crystal, symmetry, system, method, remark, result
BaCaCu4O6, No. 11, -, r2SCAN+rVV10, -, electron effective mass 1.09 m0
Ta2VWN4, No. 156, -1.2% biaxial strain in the (0001) plane, r2SCAN, -, electronic DOS in a window of about ±0.2 eV centered on the Fermi energy 0.233 states/eV per atom; strain energy per atom 7.400 meV/atom; mean biaxial stress (tension positive) -9.640 GPa
Mo3PtB4, No. 47, +1.5% uniaxial strain along [100], WC, -, electronic DOS in a window of about ±0.2 eV centered on the Fermi energy 0.486 states/eV per atom
Ga3Al3N5P, No. 25, -1% uniaxial strain along [010], r2SCAN-L, "doubtful: the average over energy may be far from the value at the Fermi level itself, and can even change the other way", electronic DOS in a window of about ±0.4 eV centered on the Fermi energy 0.034 states/eV per atom
LuBiC3N6, No. 146, "+2% biaxial strain in the (0001) plane, other dimensions held", HSE06, -, theoretical smallest direct gap 4.036 eV; strain energy per atom 4.578 meV/atom; mean biaxial stress (tension positive) 2.075 GPa
Ca2CoRh3, No. 166, -, LDA, doubtful: it includes the strain energy of another functional's geometry, formation energy -0.3 eV atom⁻¹
C6HI2N3O6, No. 5, -, SevenNet-l3i5+D3(BJ) (machine-learned potential), -, bulk modulus K 14 GPa
NiIrPt4Al8, No. 10, -, PET-OMat-S (machine-learned potential), -, bulk modulus K 159 GPa
La2Au6Si, No. 164, -, r2SCAN, -, electronic DOS in a window of about ±0.2 eV centered on the Fermi energy 0.463 states/eV per atom
Cs2NiIClBr2, No. 6, on the lattice of Cs2PtIClBr2, HSE06, -, theoretical smallest direct gap 2.892 eV; G_VRH 4.84 GPa; Hill-averaged Young's modulus 12.02 GPa; Poisson's ratio (Voigt–Reuss–Hill average) 0.241; isotropic aggregate V_P 2.019 km s⁻¹; polycrystalline transverse sound velocity 1.180 km s⁻¹
InSbSe4, No. 2, -, SevenNet-l3i5 (machine-learned potential), -, atomic volume 28 A^3/atom
double perovskite Ca3WO6, -, -, HSE06+BSE, -, E_b^exc of the direct-exciton ground state 1.323 eV; energy of the first bright exciton 4.072 eV; threshold energy for strong absorption (10 per micrometer) 3.965 eV; 589 nm reflectivity 13.38 %; n(589 nm) 2.154
Ni3GeSe4, No. 25, -, r2SCAN, -, electronic DOS in a window of about ±0.4 eV centered on the Fermi energy 0.776 states/eV per atom; total energy with respect to the I-42m-ordered phase 28.90 meV/atom
MnCo2, No. 227, on the lattice of TiCo2, WC, -, net magnetic moment μ 2.2 μB/atom
PdCo4Ag, No. 216, -, MS-B86bl, doubtful: it includes the strain energy of another functional's geometry, formation energy 0.1 eV atom⁻¹
Sc4IrCoPd2, No. 166, -, PBEsol, -, electronic DOS in a window of about ±0.2 eV centered on the Fermi energy 0.573 states/eV per atom
Rb4HfS4, No. 121, -, LDA, doubtful: it relaxed to a cell whose proportions differ from the given one's by over 8%, elastic tensor component C11 39.37 GPa; elastic tensor component C12 9.44 GPa; elastic tensor component C13 6.25 GPa; elastic tensor component C33 9.28 GPa; elastic tensor component C44 -0.71 GPa
NbWCu2Rh2, No. 44, -, SevenNet-l3i5 (machine-learned potential), -, frequency of the lowest Γ-point optical mode (negative values denote imaginary frequencies) -53.03 cm-1
Fe3Pd4, No. 146, -, HSE06, -, theoretical band gap 0.0 eV
Co2PdCu2, C2/m, spins parallel, OFR2, -, net magnetic moment μ 0.7 μB/atom
C6H6N2O4S, No. 9, at 1.5 GPa, r2SCAN+D3(BJ), -, theoretical smallest direct gap 2.788 eV
LaZrN2, No. 123, -, PET-OMat-S (machine-learned potential), -, atomic volume 15 A^3/atom
Ta3NbO5, Cm, on the lattice of Ta3NbN5, vdW-DF-cx, -, electronic DOS in a window of about ±0.2 eV centered on the Fermi energy 0.334 states/eV per atom
SrGa4Ge3, P4/mmm, -, r2SCAN, -, atomic volume 22 A^3/atom